DFT results

[SOGGA] Pb5SnS4Se2(10-10) (space group P-3m1, trigonal), thickness t = 3.6 Å (remark: doubtful: it includes the strain energy of another functional's geometry): surface formation energy = 0.54 J m⁻²
[PBEsol] Hf3SiC(110) (space group Cmcm, orthorhombic), thickness t = 9.7 Å: surface formation energy = 2.70 J m⁻²
[rev-vdW-DF2] CsCdInP2(100) (space group C2/m, monoclinic), thickness t = 13.7 Å (remark: doubtful: it includes the strain energy of another functional's geometry): surface formation energy = 0.34 J m⁻²
[PET-MAD-S 1.6 (machine-learned potential)] Cu8Se(100) (space group I4/mmm, tetragonal), thickness t = 15.6 Å: surface formation energy = 1.10 J m⁻²
[PBEsol+D3(BJ)] Cu3In(0001) (space group P63/mmc, hexagonal), thickness t = 4.3 Å (remark: doubtful: it includes the strain energy of another functional's geometry): surface formation energy = 1.89 J m⁻²
[HSE06] PtCu2Al(010) (space group C2/m, monoclinic), thickness t = 4.2 Å (remark: doubtful: it includes the strain energy of another functional's geometry): surface formation energy = 1.92 J m⁻²
[r2SCAN] Pt5PdZn4(101) (space group P4/mmm, tetragonal), thickness t = 11.1 Å: surface formation energy = 1.85 J m⁻²
[HSE06] Si4CGe3(11-20) (space group P3m1, trigonal), thickness t = 7.4 Å (remark: doubtful: it includes the strain energy of another functional's geometry): surface formation energy = 0.60 J m⁻²